Within r²SCAN ΔSCF on r²SCAN+rVV10 geometries, a surface O atom (bonded to H and Si, and to Al of the adsorbate; donating an H bond to O; 0.1 Å below the adsorbate-free surface's top heavy atom) beside the adsorbed product of the step Al-O-H* + Hf(NMe2)4 → Al-O-Hf(NMe2)3* + HNMe2 (earlier: AlMe3 monomer binds at O-H and loses Me as CH4, then H2O replaces the grafted group's Me with OH, releasing CH4 (twice)) on (101) face of alpha-cristobalite SiO$_{2}$ carrying 4.9 hydroxyls per square nanometre as single silanols (adsorption density 0.61 nm⁻²) (remark: its lab check passed, but had no case like this; the product may have lower forms) is found to have an O 1s binding energy (referenced to the vacuum level of the adsorbate-free surface, calibrated to one measured line) of 539.96 eV, a ΔBE(O 1s) vs. the substrate peak of 1.99 eV, an O 1s initial-state shift vs. the substrate line of 1.77 eV and an O 1s XPS shift due to final-state effects, measured from the substrate's own peak of 0.22 eV.